Calculated properties

formula & case & theory & remark & core-level In 3d binding-energy shift (relative to its element's mean in the defect-free film) [eV] \\
\hline
amorphous InGaZnO4 & In atom (neighbours O at 2.11, 2.15, 2.17, 2.22, 2.27 and 2.29 Å; nearest metal In at 3.06 Å), defect-free, quenched sample 8 & HSE06 ΔSCF on r2SCAN geometries & not checked against measurements; a learned potential made the glass & -0.13 \\